DFT results

Crystal  Case  Method  TS bond length of the new Ge-Si bond [Å]  Silicon-silicon distance at the transition state for the bond the reaction forms [Å]  Saddle-point distance R(Ge···Si) of the bond broken in the reaction [Å]  Lower bound on the magnitude of the unstable-mode frequency at the transition state [cm^-1]
otherwise H-covered Si(001)-2×1  reaction GeH3SiH3(g) → GeH3* + SiH3* (dissociative adsorption) at the two atoms of one dimer (bare Si and bare Si), 2.36 nm² cell  r2SCAN+rVV10  2.66  2.95  2.54  237